Task: estimate the r2SCAN+rVV10 result for the reaction Zn-O + HBr → Zn-Br + H-O of one molecule with one Zn-O bond in a-InGaZnO4 (at a single typical bond 2.01 Å long, where the attacked zinc has 4 Zn–O bonds and the leaving oxygen has 2 O–Zn and 2 O–In bonds, the reacting one at 107°, 118° and 127° to the others) (remark: a learned potential made the glass; other bonds change too; the molecule falls apart with no barrier).
Answer: zero-point energy correction to the reaction energy (relative to the free gas and the empty glass) 0.17 eV

Task: estimate the r2SCAN+rVV10 result for the etch step *Hf + *OH + HF(g) + HF(g) → *Hf-F + HF(g) + H2O(g) (HF turning OH into H2O, with a second HF as the proton's relay) on hydroxylated monoclinic HfO2(-111) with 2.3×10¹⁴ terminal and 2.3×10¹⁴ bridging OH/cm² (surface unit cell of 1.31 nm²).
Answer: change in zero-point energy from the separated reactants to the separated products 0.00 eV

Task: estimate the r2SCAN+rVV10 result for the etch step (*Si)3Si(OH) + HBr(g) → (*Si)2SiBr(OH) + *SiH (HBr breaking the Si-Si back bond) on OH-terminated Si(111) (one OH per top-layer Si) (1.15 nm² supercell).
Answer: ZPE correction to ΔE_rxn (product relative to separated reactants) 0.08 eV

Task: estimate the r2SCAN+rVV10 result for the reaction Si-Si + HCl → Si-Cl + H-Si of one molecule with one Si-Si bond in silicon-rich hydrogenated amorphous silicon nitride (SiN:H) with 13% H (modelled as Si52N56H16) (at one 2.6 Å bond picked for a low product, with the attacked Si bonded to 2 N and 2 Si, and the leaving Si to 1 N and 3 Si at angles of 109°, 112° and 126° to the bond) (remark: the glass is a bond-switching model; the molecule splits at another bond first).
Answer: zero-point energy correction to the reaction energy (relative to the free gas and the empty glass) 0.08 eV

Task: estimate the r2SCAN+rVV10 result for the etch step (*N)3Si(NH2) + HCl(g) → (*N)2SiCl(NH2) + *NH (HCl breaking the Si-N back bond) on (10-10)-oriented β-Si3N4 covered by NH2 and NH species at respective areal densities of 4.5 and 4.5 per nm² (1.32 nm² supercell).
Answer: ZPE correction to ΔE_rxn (product relative to separated reactants) 0.14 eV

Q: What does r2SCAN+rVV10 give for the reaction BH2* + H* → BH* + H2(g) (elimination from an adsorbed fragment; the group's H leaves with the other site's H, and its B atom bonds to that site) at two bonded surface atoms (Ge-BH2 and Ge-H) on otherwise H-terminated Ge(110) (surface cell area 1.36 nm²) (remark: other bonds change too)?
A: The ZPE correction to the reaction energy, with separated products as the final state is -0.16 eV.

Task: estimate the r2SCAN+rVV10 result for the reaction AsH3(g) → AsH2* + H* (dissociative adsorption) at two atoms of one trimer (bare As and bare As) on clean (2×2)-reconstructed InAs(111)B surface (surface cell area 1.92 nm²) (remark: other bonds change too).
Answer: ZPE(product) − ZPE(separated reactants) 0.04 eV

Task: estimate the r2SCAN+rVV10 result for the etch step F2(g) → F (on a further Ge and a further Si) + F (on the site's own Si), with the surface's Ge-Si parted (the first reaction of F2 near the Si-Ge dimer bond of (*GeH)(*Si)2SiH) on Si0.5Ge0.5(100)-(2×1):H (one H per dimer atom) (at a site with one Si that starts bonded to H at 1.49, Si at 2.35, Si at 2.36 and Ge at 2.46 Å, 1.22 nm² cell) (remark: one random arrangement of the alloy).
Answer: ZPE correction to ΔE_rxn (product relative to separated reactants) 0.05 eV

Q: What does r2SCAN+rVV10 give for the etch step F2(g) → F (on 1 Cu) + F (on 3 Cu), with the surface's Cu-Cu and Cu-Cu formed, and Cu-Cu and Cu-Cu parted (F2 breaking its F-F bond) on adsorbate-free Cu2O(111) (1.24 nm² supercell) (remark: a state is metallic, and so sensitive to the k-mesh; the surface is metastable, as it has a lower form)?
A: The ZPE correction to ΔE_rxn (product relative to separated reactants) is 0.05 eV.

Task: estimate the r2SCAN+rVV10 result for the ligand transfer O* + CCl4 → O-CCl3* + Cl*, which hands Cl to a top Sc atom (originally bonded to 5 O) on bare bixbyite Sc2O3(111) surface (surface unit cell of 1.67 nm²) (remark: the ligand ends on another atom).
Answer: ZPVE correction to ΔE_rxn (product relative to separated reactants) 0.04 eV

Task: estimate the r2SCAN+rVV10 result for the reaction La-O + H2S → La-SH + H-O of one molecule with one La-O bond in a-La2Si2O7 (one typical site with d(La–O) = 2.43 Å, CN(attacked La) = 6 O, CN(leaving O) = 1 Si + 2 La, angles at O = 116° and 136° to this bond) (remark: a learned potential made the glass; other bonds change too; the attacked bond doesn't fully break).
Answer: zero-point energy correction to the reaction energy (relative to the free gas and the empty glass) 0.11 eV

Q: What does r2SCAN+rVV10 give for the ligand transfer F* + HCl → Cl* + HF, which hands Cl to a top Al atom (originally bonded to 5 F) on surface site with coordination number 5 on α-AlF3(01-12) (surface unit cell of 1.92 nm²) (remark: the ligand ends on another atom)?
A: The change in zero-point energy from the separated reactants to the separated products is 0.04 eV.